Task: estimate the PBEsol+DMFT at 600 K, paramagnetic result for FeTi3N2 (P63/mmc) (double counting: following, bands: pbesol, kelvin: 600).
Answer: DMFT spectral gap in the paramagnetic state 0.0 eV

Q: What does r²SCAN+U give for Co₂O₅P (P4₁22)?
A: The net magnetization is 0.00 Bohr magnetons per atom.

Q: What does r²SCAN+rVV10 give for Cu4(SO4)Te (P213)?
A: The calculated minimum vertical gap between the valence and conduction bands is 1.35 eV.

Q: What does r2SCAN give for the (100) surface plane of Co₂NiYZn₂ (Cmmm)?
A: The surface energy is 1.60 J/m².

Q: What does r²SCAN+U give for LiMg₅Ni₂O₈ (Immm)?
A: The heat of formation is -2.44 eV per atom.

Q: What does r2SCAN give for Ag₂CaF₈ (P4/mcc)?
A: The energy cost of F₂ loss is 1.69 eV per molecule and the first-stage gravimetric F₂ release capacity is 9.3 %.

Task: estimate the r2SCAN result for Sr3LaWN5 (P21).
Answer: heat of formation -1.02 eV per atom

Task: estimate the r2SCAN result for CuO₂Ru (P2₁/m).
Answer: calculated minimum vertical gap between the valence and conduction bands 0.74 eV

Task: estimate the r2SCAN result for In₂SrTe₆W (P1̄).
Answer: net magnetization 0.00 Bohr magnetons per atom

Task: estimate the r²SCAN+rVV10 result for Al₄As₂Se₃ (R3̄m).
Answer: calculated energy band gap 0.43 eV

Q: What does r2SCAN give for Cu₃O₄ (Fm3̄m)?
A: The largest atom-resolved magnetic moment is 0.20 μ_B, the μ_0M_s is 0.13 T, the Fermi-level spin polarization magnitude is 65 % and the energy of the lowest non-ferromagnetic order relative to the ferromagnetic state is 5 meV per magnetic atom.

Task: estimate the r2SCAN result for Fe₃La₂Sn₅ (P1̄).
Answer: volume 23.7 Å³/atom

Task: estimate the r2SCAN result for Ta3N2 (C2/m).
Answer: net magnetization 0.00 Bohr magnetons per atom

Q: What does r²SCAN+U give for Ca₄O₅Ti (Cmcm)?
A: The heat of formation is -3.04 eV per atom.

Q: What does HSE06 give for TiO2-OI (Pbca)?
A: The calculated minimum vertical gap between the valence and conduction bands is 3.62 eV.
In experiments on it, the band gap is 3.2 eV (brookite).

Task: estimate the r2SCAN result for Fe₆GaMn (P6̄m2).
Answer: net magnetization 1.27 Bohr magnetons per atom

Task: estimate the r2SCAN result for the (0001) surface of Co2TiIn (P63/mmc).
Answer: surface energy 1.93 J/m²

Q: What does PBEsol give for the (014) surface plane of CoMo (P2₁/m)?
A: The surface energy is 2.94 J/m².

Q: What does r²SCAN+rVV10 give for Au2RuTe3 (C2/c)?
A: The net magnetization is 0.00 Bohr magnetons per atom.

Q: What does r2SCAN give for Sc3Ti12MnC16 (Im-3m)?
A: The largest atom-resolved magnetic moment is 2.39 μ_B, the μ_0M_s is 0.08 T, the Fermi-level spin polarization magnitude is 5 % and the energy of the lowest non-ferromagnetic order relative to the ferromagnetic state is 9 meV per magnetic atom.

Task: estimate the r2SCAN result for ScGaO (I4/mmm).
Answer: heat of formation -2.14 eV per atom

Task: estimate the r2SCAN result for Cd₂O₅Sc₂ (C2/m).
Answer: density 5.59 g/cc, energy relative to competing phases 36 meV atom⁻¹ and atomization energy per atom 5.38 eV per atom

Task: estimate the r2SCAN result for the (10-12) surface of LaGaAl (P6/mmm).
Answer: surface energy 1.00 J/m²

Q: What does r2SCAN give for LuScV2Ge2 (I4mm)?
A: The largest atom-resolved magnetic moment is 1.91 μ_B, the μ_0M_s is 0.00 T, the Fermi-level spin polarization magnitude is 0.00 % and the energy of the lowest non-ferromagnetic order relative to the ferromagnetic state is -184 meV per magnetic atom.